Calculated properties

* CoTi4S8 (C2/m): r2SCAN meta-GGA (remark: the magnetic order is undecided) net magnetic moment μ 0.11 Bohr magnetons per atom
* (20-21)-oriented PbMn2Cl6 surface (P-31m): r2SCAN+U+rVV10 surface energy γ 0.36 J/m2
* (010)-oriented SrAlSiN3 surface (Cc): r2SCAN meta-GGA E_vac − E_VBM 3.23 eV
* Cr3Si-type Nb3Si: r2SCAN meta-GGA spread of the SC gap Δ(k) over the FS (r2SCAN, incl. any SOC correction) 45 %, r2SCAN London penetration depth λ_L in the clean limit, including any SOC correction 79 nm, intrinsic coherence length ξ_0 (r²SCAN, SOC-corrected where applicable) 5 nm, r2SCAN λ⟨ω²⟩ with spin-orbit correction where applied 622 meV², ω_log (r2SCAN, with any SOC correction) 17.1 meV, clean-limit depairing current density 332 MA/cm²
* KNbO2(SeO4)·H2O (P21/c): r2SCAN meta-GGA lattice contribution to the thermal conductivity at 300 K, maximized over direction (Boltzmann equation, r2SCAN functional) 1.31 W/mK
* bixbyite-type Zr2ON2 (Ibca): r2SCAN+rVV10 heat of formation -2.45 eV/atom
* Ti4ZnN2 (Cmcm): r2SCAN, from the Fermi surface mean plasma energy ħω_p 3.02 eV
* CaRuO4 (P2/c): r2SCAN meta-GGA heat of formation -1.81 eV/atom
* BeSnSb2 (I-42d): r2SCAN+rVV10 calculated direct band gap 0.45 eV
* Ag3TaS4 (P-43m): HSE06 hybrid DFT calculated band gap E_g 2.71 eV
* CsBaCoF6 (F-43m): r2SCAN+U, for one domain at 0 K absolute c-axis piezoelectric strain coefficient d_33 0.0 pC/N
* (112)-oriented CaCdSn2As4 surface (I-4): r2SCAN+rVV10 surface energy γ 0.62 J/m2
* AgScSe2 (P-3m1): r2SCAN meta-GGA average volume per atom 21.8 Å³ per atom
* epsilon-InSe (P-6m2): MPB, on r2SCAN+rVV10 with the gap of HSE06 lower wavelength bound of a waveguide's anomalous-dispersion regime 1387 nm
* Ag2O3 (Fdd2), temperature: 300, mass of: O, mass: 107.9: Boltzmann equation in r2SCAN, with O's mass set to 107.9 wave-like tunneling fraction of the lattice thermal conductivity at 300 K from the Boltzmann transport equation in r2SCAN with the mass of one element altered 2.51 %, four-phonon contribution to the total scattering rate of heat-carrying phonons at 300 K with one element's mass modified (BTE, r2SCAN) 5.0 %, κ-weighted median phonon MFP at 300 K with mass substitution on one element (Boltzmann transport, r2SCAN meta-GGA) 74.3 nm, κ_ph,a (300 K, r2SCAN BTE, modified mass for one atomic species) 9.83 W/mK, b-axis lattice thermal conductivity at 300 K (BTE, r2SCAN) with the atomic mass of one element changed 9.32 W/mK, r²SCAN Boltzmann transport lattice thermal conductivity κ_lat along c at 300 K with an artificial mass for one element 5.13 W/mK
* Nb3W2Mo4 (P-3m1), (0001) surface: r2SCAN meta-GGA work function 3.52 eV
* RbInO (C2/m): r2SCAN, of the electrons alone, at long wavelengths refractive index anisotropy (Δn) 0.299, index of refraction 2.226
* (0001)-oriented Li2ZnSi surface (P63/mmc): r2SCAN meta-GGA work function 2.23 eV
* (21-31)-oriented HoIr3Ge7 surface (R-3c): r2SCAN+rVV10 (remark: perhaps lowered by a distortion) surface energy γ 1.56 J/m2
* La6FeTl2 (C2/m), (001) surface, no spin: r2SCAN+rVV10 surface energy γ 0.75 J/m2
* kesterite Ag2ZnGeS4 (I-4), temperature: 300, mass of: S, mass: 127.6: Boltzmann equation in r2SCAN+rVV10, with S's mass set to 127.6 wave-like tunneling fraction of the lattice thermal conductivity at 300 K from the Boltzmann transport equation in r2SCAN with the mass of one element altered 23.65 %, four-phonon contribution to the total scattering rate of heat-carrying phonons at 300 K with one element's mass modified (BTE, r2SCAN) 30.7 %, κ-weighted median phonon MFP at 300 K with mass substitution on one element (Boltzmann transport, r2SCAN meta-GGA) 3.5 nm, κ_ph,a (300 K, r2SCAN BTE, modified mass for one atomic species) 0.69 W/mK, b-axis lattice thermal conductivity at 300 K (BTE, r2SCAN) with the atomic mass of one element changed 0.69 W/mK, r²SCAN Boltzmann transport lattice thermal conductivity κ_lat along c at 300 K with an artificial mass for one element 0.55 W/mK
* NaGaTe2 (I4/mcm): DD-RSH-CAM with spin-orbit coupling calculated band gap E_g 1.13 eV
* SrTaF7 (P21/m): r2SCAN meta-GGA (remark: without LO-TO splitting) maximum zone-center phonon frequency (no LO-TO splitting) 661 cm⁻¹
* YNiSb (F-43m): r2SCAN meta-GGA ρ_calc 7.05 g/cm³, energy above the convex hull of competing phases -53 meV per atom, cohesive energy 4.75 eV/atom